Calculated properties

## perovskite SrZrO3 with 1 Bi_Sr and 1 Na_Sr substitutions in 8 formula units, stress-free P1 cell, most stable ordering found, pseudocubic frame with a ≤ b ≤ c
PBEsol results
remark: the same calculation in r2SCAN+rVV10 missed its lab check; functionals give different space groups; the cell is polar, so this may be a frozen ferroelectric's response
soft-mode frequency along the a axis: 42 cm-1
polar soft-mode frequency ωSM along b: 51 cm-1
soft-mode frequency along the c axis: 42 cm-1
relative contribution of the soft mode to the lattice dielectric constant along a: 0.14
relative weight of the soft mode in the phonon part of the permittivity (E ∥ b): 0.16
ratio of the soft-mode dielectric strength to the ionic permittivity along c: 0.33

## Nd-substituted BaTiO3 perovskite (2 Nd replacing Ba, 1 Ba vacancy, 8-f.u. cell), most stable configuration found, fully relaxed, P4mm symmetry, pseudocubic a ≤ b ≤ c
r2SCAN+rVV10 results
remark: this method missed its lab check; the cell is polar, so this may be a frozen ferroelectric's response
soft-mode frequency along the a axis: 42 cm-1
polar soft-mode frequency ωSM along b: 42 cm-1
soft-mode frequency along the c axis: 81 cm-1
relative contribution of the soft mode to the lattice dielectric constant along a: 0.90
relative weight of the soft mode in the phonon part of the permittivity (E ∥ b): 0.90
ratio of the soft-mode dielectric strength to the ionic permittivity along c: 0.17

## BaTiO3-based perovskite alloy with 3 Nd on the Ba sublattice and 3 Al on the Ti sublattice per 8 formula units, SQS, no configurational averaging, zero stress, space group: P1, pseudocubic axes: a ≤ b ≤ c
LDA results
remark: the same calculation in r2SCAN+rVV10 missed its lab check; the cell is polar, so this may be a frozen ferroelectric's response
soft-mode frequency along the a axis: 156 cm-1
polar soft-mode frequency ωSM along b: 74 cm-1
soft-mode frequency along the c axis: 65 cm-1
relative contribution of the soft mode to the lattice dielectric constant along a: 0.16
relative weight of the soft mode in the phonon part of the permittivity (E ∥ b): 0.34
ratio of the soft-mode dielectric strength to the ionic permittivity along c: 0.19

## perovskite BaTiO3 with 1 substitutional Sc_Ti and 1 interstitial H in 8 formula units, stress-free P1 cell, most stable ordering found, pseudocubic frame with a ≤ b ≤ c
LDA results
remark: the same calculation in r2SCAN+rVV10 missed its lab check; the cell is polar, so this may be a frozen ferroelectric's response
soft-mode frequency along the a axis: 82 cm-1
polar soft-mode frequency ωSM along b: 146 cm-1
soft-mode frequency along the c axis: 169 cm-1
relative contribution of the soft mode to the lattice dielectric constant along a: 0.61
relative weight of the soft mode in the phonon part of the permittivity (E ∥ b): 0.22
ratio of the soft-mode dielectric strength to the ionic permittivity along c: 0.15

## rutile TiO2 with 1 Ti replaced by Zn and 2 by Sb in a supercell of 16 formula units, space group P1, lowest-energy configuration sampled, fully relaxed at zero pressure, a ≤ b in the parent rutile frame
PBEsol results
remark: the same calculation in r2SCAN+rVV10 missed its lab check; the rutile cell can't hold a distortion that may lower it; functionals disagree on whether it's polar; the cell is polar, so this may be a frozen ferroelectric's response; undoped rutile TiO2 comes out much too soft
soft-mode frequency along the a axis: 74 cm-1
polar soft-mode frequency ωSM along b: 74 cm-1
soft-mode frequency along the c axis: 51 cm-1
relative contribution of the soft mode to the lattice dielectric constant along a: 0.18
relative weight of the soft mode in the phonon part of the permittivity (E ∥ b): 0.22
ratio of the soft-mode dielectric strength to the ionic permittivity along c: 0.67